DFT results

RhLi4O4 (space group #2) was studied in DFT (r2SCAN), where its ΔEf equals -1.72 eV/atom.
USc3Na4Te8 (space group #166) was studied in r2SCAN+rVV10, where its ΔEf equals -1.33 eV/atom.
BiGd3O4I4 (space group #38) was studied in r2SCAN+rVV10, where its ΔEf equals -2.52 eV/atom.
MoTi4 (space group #87) was studied in DFT (r2SCAN), where its ΔEf equals -0.03 eV/atom.
Within r2SCAN+rVV10, RbAsBr4 (space group #63) is found to have a ΔEf of -0.97 eV/atom.
Sn2FeF6 (space group #2) was studied in r2SCAN+U+rVV10, where its ΔEf equals -2.38 eV/atom.
Within DFT (r2SCAN), γ-MgH2 (space group #60) is found to have a ΔEf of -0.26 eV/atom. As measured, MgH2 (P42/mnm) has a formation enthalpy of -75.3 kJ/mol (298.15 K).
C10H16O3 (space group #4) was studied in r2SCAN+rVV10, where its ΔEf equals -0.33 eV/atom.